DFT results

compound; case; method; remark; frequency of the soft mode polarized along a [cm⁻¹]; soft TO mode frequency for E ∥ b [cm⁻¹]; soft phonon frequency for polarization along c [cm⁻¹]; soft-mode dielectric strength normalised to the sum over all polar phonons (E ∥ a); b-axis soft-mode contribution normalized to the b-axis ionic dielectric constant; fraction of the c-axis ionic permittivity due to the soft mode
TiO₂:Sn (rutile, 1 Sn_Ti in 8 f.u.); epitaxial (001) film, 0% misfit strain, C2/m phase, ideal rutile frame with a ≤ b; PBEsol; "the same calculation in r2SCAN+rVV10 missed its lab check; r2SCAN+rVV10 missed a lab check of how strain shifts anatase's soft mode; undoped rutile TiO2 comes out much too soft"; 43; 43; 43; 0.43; 0.43; 0.17